PBEsol gives Ir8Ga in I4/mmm, No. 139 a volume per atom of 14.1 A^3/atom.